{"compound": "amorphous phase of In-Ga-Zn-O with 2:3:1 cation stoichiometry", "system": "O atom (bonded to 2 Ga and 1 Zn at 1.80 to 1.93 Å), quenched structure 5, no defects", "method": "r2SCAN with semicore states", "remark": "such values missed their lab check; a learned potential made the glass", "¹⁷O quadrupole coupling C_Q (eQV_zz/h) [MHz]": 5.31}
{"compound": "indium zinc oxide (amorphous, 5 In per 1 Zn)", "system": "O atom (bonded to 3 In at 2.09 to 2.13 Å) (the lower in coupling of 2 such), quenched structure 6, no defects", "method": "r2SCAN with semicore states", "remark": "such values missed their lab check; a learned potential made the glass", "¹⁷O quadrupole coupling C_Q (eQV_zz/h) [MHz]": 3.50}
{"compound": "gallium zinc oxide (amorphous, 1 Ga per 5 Zn)", "system": "O atom (bonded to 1 Ga and 2 Zn at 1.83 to 1.98 Å) (the higher in coupling of 2 such), quenched structure 5, no defects", "method": "LAK on r2SCAN geometries", "remark": "such values missed their lab check; a learned potential made the glass; the sign means little, as η is near 1", "¹⁷O quadrupole coupling C_Q (eQV_zz/h) [MHz]": 4.09}
{"compound": "amorphous phase of In-Ga-Zn-O with 2:1:3 cation stoichiometry", "system": "O atom (bonded to 3 In and 1 Zn; 2.86 Å from the defect) at an O vacancy holding two H (charge 0; as two H on metals; the missing O was bonded to 2 In and 2 Zn; nearest metals In at 2.2 Å, In at 2.2 Å, Zn at 2.4 Å, Zn at 3.1 Å and Zn at 3.1 Å)", "method": "r2SCAN meta-GGA", "remark": "such values missed their lab check; a learned potential made the glass", "¹⁷O quadrupole coupling C_Q (eQV_zz/h) [MHz]": 1.80, "η (EFG)": 0.79}
{"compound": "amorphous In-Ga-Zn oxide (In:Ga:Zn = 3:2:1)", "system": "O atom (bonded to 1 In, 1 Ga and 2 Zn at 1.90 to 2.18 Å), defect-free, quenched sample 7", "method": "LAK on r2SCAN geometries", "remark": "such values missed their lab check; a learned potential made the glass", "¹⁷O quadrupole coupling C_Q (eQV_zz/h) [MHz]": 1.48}
{"compound": "gallium zinc oxide (amorphous, 2 Ga per 1 Zn)", "system": "O atom (bonded to 3 Ga; 3.97 Å from the defect) at an O vacancy holding one H (charge +1; as H on metal; the missing O was bonded to 2 Ga and 1 Zn; nearest metals Ga at 1.9 Å, Zn at 2.0 Å, Ga at 2.5 Å, Ga at 2.5 Å and Zn at 3.5 Å)", "method": "HSE06 on r2SCAN geometries", "remark": "such values missed their lab check; a learned potential made the glass; includes a lasting rearrangement of the glass", "¹⁷O quadrupole coupling C_Q (eQV_zz/h) [MHz]": 6.21}
{"compound": "gallium zinc oxide (amorphous, 5 Ga per 1 Zn)", "system": "O atom (bonded to 2 Ga and 2 Zn; 2.61 Å from the defect) at an O vacancy holding one H (charge -1; as H on metal; the missing O was bonded to 2 Ga and 2 Zn; nearest metals Zn at 1.6 Å, Ga at 1.8 Å, Ga at 2.1 Å, Zn at 2.2 Å and Ga at 3.2 Å)", "method": "r2SCAN meta-GGA", "remark": "such values missed their lab check; a learned potential made the glass; metals trap two of the electrons", "¹⁷O quadrupole coupling C_Q (eQV_zz/h) [MHz]": 3.69, "η (EFG)": 0.87}
{"compound": "indium gallium oxide (amorphous, 2 In per 1 Ga)", "system": "O atom (bonded to 4 In; to 4 In and 1 Ga without the defect; 3.20 Å from the defect) at an O vacancy (charge +2; the missing O was bonded to 1 In and 2 Ga; nearest metals Ga at 2.6 Å, In at 2.7 Å, In at 2.9 Å, Ga at 2.9 Å and Ga at 3.5 Å)", "method": "HSE06 on r2SCAN geometries", "remark": "such values missed their lab check; a learned potential made the glass; includes a lasting rearrangement of the glass", "¹⁷O quadrupole coupling C_Q (eQV_zz/h) [MHz]": 1.80}
{"compound": "amorphous In-Ga-Zn oxide (In:Ga:Zn = 3:1:1)", "system": "O atom (bonded to 2 In and 2 Zn; 2.86 Å from the defect) at an O vacancy with one H 3.6 Å away (charge -1; as H on metal; the missing O was bonded to 2 In and 1 Zn; the metals nearest to the vacant site are In at 1.6 Å, In at 2.1 Å, In at 2.2 Å, Zn at 2.6 Å and Zn at 3.1 Å)", "method": "r2SCAN meta-GGA", "remark": "such values missed their lab check; a learned potential made the glass; it may ionize in a larger cell; metals trap two of the electrons, and in HSE06 such forms are almost never as stable as charge +1", "¹⁷O quadrupole coupling C_Q (eQV_zz/h) [MHz]": -2.41, "η (EFG)": 0.62}
{"compound": "amorphous In-Ga-Zn oxide (In:Ga:Zn = 4:1:1)", "system": "O atom (bonded to 2 In and 1 Ga; 2.90 Å from the defect) at interstitial H (charge -1; as a hydroxyl; nearest metals Ga at 2.5 Å, Ga at 2.5 Å, In at 2.6 Å, In at 2.7 Å and In at 2.8 Å)", "method": "LAK on r2SCAN geometries", "remark": "such values missed their lab check; a learned potential made the glass; the structure isn't a minimum in HSE06; metals trap two of the electrons, and in HSE06 such forms are almost never as stable as charge +1", "¹⁷O quadrupole coupling C_Q (eQV_zz/h) [MHz]": 4.22}
{"compound": "amorphous phase of In-Ga-Zn-O with 5:1:6 cation stoichiometry", "system": "O atom (bonded to 2 In and 2 Zn; 3.24 Å from the defect) at an O vacancy (charge +2; the missing O was bonded to 3 In; nearest metals In at 2.1 Å, In at 2.3 Å, In at 2.4 Å, In at 3.0 Å and In at 3.2 Å)", "method": "HSE06 on r2SCAN geometries", "remark": "such values missed their lab check; a learned potential made the glass", "¹⁷O quadrupole coupling C_Q (eQV_zz/h) [MHz]": -2.27}
{"compound": "amorphous phase of In-Ga-Zn-O with 1:1:2 cation stoichiometry", "system": "O atom (bonded to 1 In and 2 Zn; to 2 In and 2 Zn without the defect; 2.14 Å from the defect) at an O vacancy (charge 0; the missing O was bonded to 1 In and 2 Zn; nearest metals Zn at 1.9 Å, Zn at 2.0 Å, Ga at 2.7 Å, In at 2.7 Å and Zn at 3.5 Å)", "method": "LAK on r2SCAN geometries", "remark": "such values missed their lab check; a learned potential made the glass", "¹⁷O quadrupole coupling C_Q (eQV_zz/h) [MHz]": -2.64}
{"compound": "amorphous phase of In-Ga-Zn-O with 1:4:1 cation stoichiometry", "system": "O atom (bonded to 3 Ga; 3.19 Å from the defect) at an O vacancy holding one H (charge +1; as H on metal; the missing O was bonded to 1 In, 1 Ga and 1 Zn; nearest metals Ga at 1.9 Å, In at 2.2 Å, Zn at 2.2 Å, Ga at 3.4 Å and Ga at 3.6 Å)", "method": "LAK on r2SCAN geometries", "remark": "such values missed their lab check; a learned potential made the glass", "¹⁷O quadrupole coupling C_Q (eQV_zz/h) [MHz]": 5.70}
{"compound": "amorphous In-Ga-Zn oxide (In:Ga:Zn = 3:1:2)", "system": "O atom (bonded to 4 In; 3.64 Å from the defect) at an O vacancy holding two H (charge +2; as one H on metal and a hydroxyl; the missing O was bonded to 1 In and 2 Zn; nearest metals Zn at 1.9 Å, Zn at 2.0 Å, In at 2.1 Å, In at 3.3 Å and Ga at 3.4 Å)", "method": "LAK on r2SCAN geometries", "remark": "such values missed their lab check; a learned potential made the glass", "¹⁷O quadrupole coupling C_Q (eQV_zz/h) [MHz]": 2.79}
{"compound": "indium zinc oxide (amorphous, 2 In per 1 Zn)", "system": "O atom (neighbours In at 2.04 Å (which has 4 O), In at 2.11 Å (6 O), In at 2.20 Å (5 O); 2.5 Å from the defect) at interstitial H (charge -1; as H on metal; nearest metals In at 1.8 Å, In at 1.8 Å, In at 3.2 Å, In at 3.5 Å and In at 3.6 Å)", "method": "r2SCAN meta-GGA", "remark": "such values missed their lab check; a learned potential made the glass; usually not the lowest form at this charge; includes a lasting rearrangement of the glass", "¹⁷O quadrupole coupling C_Q (eQV_zz/h) [MHz]": 5.62, "η (EFG)": 0.74}
{"compound": "amorphous Ga2O3", "system": "O atom (bonded to 2 Ga at 1.82 to 1.84 Å), quenched structure 6, no defects", "method": "LAK on r2SCAN geometries", "remark": "such values missed their lab check; a learned potential made the glass; the sign means little, as η is near 1", "¹⁷O quadrupole coupling C_Q (eQV_zz/h) [MHz]": -5.08}